1. ZnO (zinc monoxide), Mg incorporated on the Zn sublattice paired with an interstitial Li atom, q = +1, point group Cs: DFT-r2SCAN mean distance from Li to 3 O neighbours (for the defect's Li) 1.922 Å, mean distance from Mg to 4 O neighbours (for the defect's Mg) 1.971 Å, net spin moment 0 μB